Q: What does r²SCAN+rVV10 give for the etch step (*N)2(*NH)SnF + HCl(g) → (*N)2SnClF···*NH2 (HCl adding across the Sn-N back bond (to *NH); Sn in place of the reacting Si atom) on β-Si3N4(0001) (NH2: 6.0 nm⁻², NH: 6.0 nm⁻²) (1.50 nm² cell)?
A: The vacuum-aligned HOMO level of the starting slab is -4.54 eV, the E_LUMO − E_vac of the slab before reaction is -0.92 eV, the slab HOMO energy vs. vacuum after reaction, with any gas-phase product removed is -4.93 eV and the slab LUMO energy vs. vacuum after reaction, with any gas-phase product removed is -1.72 eV.

Task: estimate the r²SCAN+rVV10 result for the etch step (*O)2SiCl2 + Cl2(g) → (*O)SiCl3 + *OCl (Cl2 breaking the Si-O back bond; once the site has reacted with 1 HCl) on SiO2(101) surface in the α-cristobalite phase with a silanol number of 4.9 OH/nm² (single silanols) (1.63 nm² cell).
Answer: vacuum-aligned HOMO level of the starting slab -8.18 eV, E_LUMO − E_vac of the slab before reaction -1.59 eV and Δμ_⊥ per cell (initial surface → adsorbed products, outward positive) 0.22 e Å